Calculated properties

formula & case & method & remark & result \\
\hline
α-cristobalite SiO₂(101) slab with 4.9 single Si–OH groups per square nanometer of surface & reaction O-SiHMe2* + H2O → O-SiMe2(OH)* + H2 (co-reactant's ligand exchange; following O-H* + SiH2Me2 → O-SiHMe2* + H2; the grafted Si is bonded to one O of the surface), slab area 1.63 nm² per cell & r2SCAN+rVV10 & this method missed its lab check on barriers & activation energy E_a measured from the adsorbed state 1.43 eV; barrier height measured from the separated reactants 0.72 eV; reverse barrier from the adsorbed products 2.25 eV \\
hydrogen-terminated germanium (110) with one Ge-H bond per top-layer atom & etch step (*Ge)Ge(OH)3 + H2O(g) + NH3(g) → *GeH + Ge(OH)4(g) + NH3(g) (H2O breaking the last Ge-Ge back bond, with NH3 as the proton's relay; once the site has reacted with 2 H2O), supercell cross-section 1.36 nm² & RPBE//r2SCAN+rVV10 & r2SCAN+rVV10 missed its lab check on barriers & E_a (from the adsorbed state) 1.27 eV; energy of the transition state with respect to the infinitely separated reactants 0.82 eV; effective activation energy E_a,eff (largest rise from any state to any subsequent state, desorption included) 1.27 eV \\
H/Si(100)-(2×1) with H-Si-Si-H dimers & etch step (*Si)2(*SiH)SiH + H(g) → (*Si)2SiH2 + *SiH (H• breaking the Si-Si dimer bond; doped with P; P in place of a subsurface Si, two bonds from the site), supercell cross-section 1.18 nm² & r2SCAN+rVV10 & this method missed its lab check on barriers; for an etchant aimed at that atom, though a free one may go elsewhere; for very heavy doping, and the dopant's effect is uncertain by about 0.1 eV; no saddle was found; semilocal DFT tends to lower or remove radicals' barriers; the barrier from the intact adsorbed state is unknown & kinetic barrier from the starting point of the reaction pathway 0.00 eV \\